First-principles data

PET-OMAD-S (machine-learned potential) gives CoNiSi4(1 0 1) surface (P4/mmm) (slab thickness = 6.2 Å) a surface energy per unit area of 1.50 J/m^2.
DFT (PBEsol) predicts that zirconium(IV) selenide (ZrSe2) (Pca2_1) has a cell parameter a of 6.674 Å, a b lattice parameter of 6.335 Å, a c-axis length of 6.381 Å, a crystal density of 6.134 g/cm3, an average nearest-neighbor distance of 2.634 Å and a shortest interatomic contact of 2.582 Å. Experiment gives ZrSe2 (P-3m1) a density of 5.47 g/cm³.
DFT (PBEsol) predicts that ordered W0.5Mo0.5Si2 (Imma) has an incompressibility of 226 GPa.
DFT (PBE) gives W2MoGeSi5(0 1 0) surface (Cm) (slab thickness = 9.2 Å) a density of electronic states g(E) within roughly 0.2 eV on either side of the Fermi level of 0.564 states/eV per atom.